First-principles data

Calculations on a pair of neutral Hf and Ir atoms in vacuum (lowest state found, impact parameter b = 0, vs. Ecm) with scalar-relativistic Hartree-Fock (remark: not checked against measurements; lacks spin-orbit coupling, which matters here) yield a r_min(E = 1 eV) of 1.893 Å, a r_min(E = 3 eV) of 1.797 Å, a r_min(E = 10 eV) of 1.627 Å, a r_min(E = 30 eV) of 1.435 Å and a r_min(E = 100 eV) of 1.201 Å.
Calculations on a pair of neutral Y and Ru atoms in vacuum (lowest state found, impact parameter b = 0, vs. Ecm) with scalar-relativistic r²SCAN (remark: not checked against measurements) yield a r_min(E = 1 eV) of 1.649 Å, a r_min(E = 3 eV) of 1.601 Å, a r_min(E = 10 eV) of 1.493 Å, a r_min(E = 30 eV) of 1.335 Å, a r_min(E = 100 eV) of 1.115 Å and a r_min(E = 300 eV) of 0.903 Å.
Calculations on a pair of neutral Kr and Nb atoms in vacuum (lowest state found, impact parameter b = 0, vs. Ecm) with scalar-relativistic MP2 (remark: not checked against measurements) yield a r_min(E = 1 eV) of 2.260 Å, a r_min(E = 3 eV) of 2.039 Å, a r_min(E = 10 eV) of 1.758 Å, a r_min(E = 30 eV) of 1.475 Å, a r_min(E = 100 eV) of 1.166 Å and a r_min(E = 300 eV) of 0.897 Å.
With scalar-relativistic MP2, we obtain for a pair of neutral Li and Ne atoms in vacuum (lowest state found, impact parameter b = 0, vs. Ecm) (remark: not checked against measurements) a r_min(E = 1000 eV) of 0.1731 Å and a r_min(E = 3000 eV) of 0.0871 Å.
With scalar-relativistic CCSD(T), we obtain for a pair of neutral Al and I atoms in vacuum (lowest state found, impact parameter b = 0, vs. Ecm) (remark: not checked against measurements) a r_min(E = 3000 eV) of 0.3685 Å.
With scalar-relativistic r²SCAN, we obtain for an isolated pair of neutral Na and Cr atoms (lowest electronic state found, head-on collision, by centre-of-mass energy) (remark: not checked against measurements) a r_min(E = 1 eV) of 2.006 Å, a r_min(E = 3 eV) of 1.742 Å, a r_min(E = 10 eV) of 1.419 Å, a r_min(E = 30 eV) of 1.153 Å, a r_min(E = 100 eV) of 0.865 Å and a r_min(E = 300 eV) of 0.609 Å.
Calculations on a pair of neutral Ni and Sr atoms in vacuum (lowest state found, impact parameter b = 0, vs. Ecm) with scalar-relativistic r²SCAN (remark: not checked against measurements) yield a r_min(E = 1 eV) of 1.711 Å, a r_min(E = 3 eV) of 1.615 Å, a r_min(E = 10 eV) of 1.445 Å, a r_min(E = 30 eV) of 1.248 Å, a r_min(E = 100 eV) of 1.008 Å and a r_min(E = 300 eV) of 0.800 Å.
Calculations on a pair of neutral F and Rb atoms in vacuum (lowest state found, impact parameter b = 0, vs. Ecm) with scalar-relativistic MP2 (remark: not checked against measurements) yield a r_min(E = 1 eV) of 1.547 Å, a r_min(E = 3 eV) of 1.482 Å, a r_min(E = 10 eV) of 1.324 Å, a r_min(E = 30 eV) of 1.104 Å, a r_min(E = 100 eV) of 0.864 Å and a r_min(E = 300 eV) of 0.658 Å.
With scalar-relativistic LDA, we obtain for an isolated pair of neutral S and Os atoms (lowest electronic state found, head-on collision, by centre-of-mass energy) (remark: not checked against measurements; lacks spin-orbit coupling, which matters here) a r_min(E = 1 eV) of 1.555 Å, a r_min(E = 3 eV) of 1.516 Å, a r_min(E = 10 eV) of 1.416 Å, a r_min(E = 30 eV) of 1.260 Å and a r_min(E = 100 eV) of 1.037 Å.
With scalar-relativistic MP2, we obtain for a pair of neutral Ba and W atoms in vacuum (lowest state found, impact parameter b = 0, vs. Ecm) (remark: not checked against measurements; lacks spin-orbit coupling, which matters here; less sure, as one determinant describes the pair poorly) a r_min(E = 1 eV) of 2.130 Å and a r_min(E = 3 eV) of 1.949 Å.
With scalar-relativistic ωB97M-V, we obtain for a pair of neutral Ne and Zn atoms in vacuum (lowest state found, impact parameter b = 0, vs. Ecm) (remark: not checked against measurements) a r_min(E = 1000 eV) of 0.4181 Å and a r_min(E = 3000 eV) of 0.2742 Å.
With scalar-relativistic r²SCAN, we obtain for an isolated pair of neutral Zn and Pd atoms (lowest electronic state found, head-on collision, by centre-of-mass energy) (remark: not checked against measurements) a r_min(E = 1000 eV) of 0.615 Å and a r_min(E = 3000 eV) of 0.4451 Å.
With scalar-relativistic LDA, we obtain for a pair of neutral K and Hf atoms in vacuum (lowest state found, impact parameter b = 0, vs. Ecm) (remark: not checked against measurements) a r_min(E = 300 eV) of 0.832 Å, a r_min(E = 1000 eV) of 0.597 Å and a r_min(E = 3000 eV) of 0.4257 Å.
Calculations on an isolated pair of neutral Al and W atoms (lowest electronic state found, head-on collision, by centre-of-mass energy) with scalar-relativistic Hartree-Fock (remark: not checked against measurements; lacks spin-orbit coupling, which matters here) yield a r_min(E = 1 eV) of 2.165 Å, a r_min(E = 3 eV) of 1.945 Å, a r_min(E = 10 eV) of 1.642 Å, a r_min(E = 30 eV) of 1.337 Å and a r_min(E = 100 eV) of 1.043 Å.
Calculations on an isolated pair of neutral Pd and Ta atoms (lowest electronic state found, head-on collision, by centre-of-mass energy) with scalar-relativistic PBE0 (remark: not checked against measurements; lacks spin-orbit coupling, which matters here) yield a r_min(E = 1 eV) of 1.810 Å, a r_min(E = 3 eV) of 1.735 Å, a r_min(E = 10 eV) of 1.590 Å, a r_min(E = 30 eV) of 1.405 Å and a r_min(E = 100 eV) of 1.169 Å.
Calculations on a pair of neutral O and Hg atoms in vacuum (lowest state found, impact parameter b = 0, vs. Ecm) with scalar-relativistic CCSD(T) (remark: not checked against measurements) yield a r_min(E = 1000 eV) of 0.4985 Å and a r_min(E = 3000 eV) of 0.336 Å.
Calculations on a pair of neutral V and Fe atoms in vacuum (lowest state found, impact parameter b = 0, vs. Ecm) with scalar-relativistic MP2 (remark: not checked against measurements) yield a r_min(E = 100 eV) of 0.869 Å, a r_min(E = 300 eV) of 0.687 Å, a r_min(E = 1000 eV) of 0.508 Å and a r_min(E = 3000 eV) of 0.3453 Å.
Calculations on a pair of neutral F and S atoms in vacuum (lowest state found, impact parameter b = 0, vs. Ecm) with scalar-relativistic PBE0 (remark: not checked against measurements) yield a r_min(E = 1000 eV) of 0.3429 Å and a r_min(E = 3000 eV) of 0.2102 Å.
With scalar-relativistic Hartree-Fock, we obtain for a pair of neutral Au and Pb atoms in vacuum (lowest state found, impact parameter b = 0, vs. Ecm) (remark: not checked against measurements) a r_min(E = 300 eV) of 1.070 Å, a r_min(E = 1000 eV) of 0.809 Å and a r_min(E = 3000 eV) of 0.605 Å.
Calculations on an isolated pair of neutral Ge and Au atoms (lowest electronic state found, head-on collision, by centre-of-mass energy) with scalar-relativistic ωB97M-V (remark: not checked against measurements) yield a r_min(E = 1 eV) of 1.838 Å, a r_min(E = 3 eV) of 1.758 Å, a r_min(E = 10 eV) of 1.601 Å, a r_min(E = 30 eV) of 1.401 Å, a r_min(E = 100 eV) of 1.153 Å and a r_min(E = 300 eV) of 0.918 Å.
Calculations on a pair of neutral Ni and Re atoms in vacuum (lowest state found, impact parameter b = 0, vs. Ecm) with scalar-relativistic r²SCAN (remark: not checked against measurements) yield a r_min(E = 300 eV) of 0.854 Å, a r_min(E = 1000 eV) of 0.647 Å and a r_min(E = 3000 eV) of 0.4733 Å.
Calculations on a pair of neutral F and Ni atoms in vacuum (lowest state found, impact parameter b = 0, vs. Ecm) with scalar-relativistic ωB97M-V (remark: not checked against measurements) yield a r_min(E = 1 eV) of 1.301 Å, a r_min(E = 3 eV) of 1.254 Å, a r_min(E = 10 eV) of 1.146 Å, a r_min(E = 30 eV) of 0.991 Å, a r_min(E = 100 eV) of 0.772 Å and a r_min(E = 300 eV) of 0.572 Å.
Calculations on a pair of neutral P and Ga atoms in vacuum (lowest state found, impact parameter b = 0, vs. Ecm) with scalar-relativistic ωB97M-V (remark: not checked against measurements) yield a r_min(E = 1 eV) of 1.709 Å, a r_min(E = 3 eV) of 1.600 Å, a r_min(E = 10 eV) of 1.413 Å, a r_min(E = 30 eV) of 1.183 Å, a r_min(E = 100 eV) of 0.908 Å and a r_min(E = 300 eV) of 0.694 Å.
Calculations on a pair of neutral He and Co atoms in vacuum (lowest state found, impact parameter b = 0, vs. Ecm) with scalar-relativistic Hartree-Fock (remark: not checked against measurements) yield a r_min(E = 1 eV) of 1.920 Å, a r_min(E = 3 eV) of 1.426 Å, a r_min(E = 10 eV) of 1.048 Å, a r_min(E = 30 eV) of 0.783 Å, a r_min(E = 100 eV) of 0.535 Å and a r_min(E = 300 eV) of 0.3633 Å.